Computed values

- hexagonal La5AsTe3 (space group P6_3/mcm, no. 193): DFT (r2SCAN) ρ_calc 6.97 g/cm³, E_coh per atom 4.82 eV atom⁻¹, Fermi-level density of states 0.651 per eV per atom
- tetragonal RbCuF4 (space group I4/mcm, no. 140): DFT (r2SCAN) ρ_calc 4.33 g/cm³, E_hull (compound itself excluded from the hull) -19 meV atom⁻¹, E_coh per atom 3.56 eV atom⁻¹